First-principles data

Formula	Case	Theory	Remark	Result
α-AlF3(01-12), 5c site	top Al atom (originally bonded to 5 F) carrying 3 hfac (the surface has 3 F fewer), lateral cell area of 1.92 nm²	r2SCAN+rVV10	a state may be metastable	Al Bader charge 2.67 e; overall QTAIM (Bader) charge of the ligands -2.63 e; Al atom outward displacement 1.50 Å; d_min(Al–surface) 1.76 Å; number of surface bonds retained by the Al atom 3
am-Al2O3 with 7.2 F per nm² of surface	top Al atom (originally bonded to 2 O and 2 F) carrying 1 H (the surface has 1 F fewer), lateral cell area of 1.11 nm²	r2SCAN+rVV10	one patch of a glass that a learned potential made; the surface is metastable, as it has a lower form	Al Bader charge 2.50 e; Al atom outward displacement 0.05 Å; d_min(Al–surface) 1.77 Å; number of surface bonds retained by the Al atom 3